crystal; symmetry; system; measured; theory; electron affinity [eV]
SnS; Pnma; (010) surface, 8.0 Å film; SnS (Pnma): electron affinity = 3.65 eV (single crystal, 300 K, XPS and IPES); DFT-PBE; 4.0